Compound; Space group; Case; Functional; Lattice constant a [Å]; Lattice constant c [Å]; Mean distance from the doped site to its 4 nearest neighbours [Å]; Change in volume per atom [%]
Ag2GaGeTe4; I-4; Zn substituting for Ga, 1 in 4; DFT (r2SCAN); 6.391; 12.34; 2.645; -1.107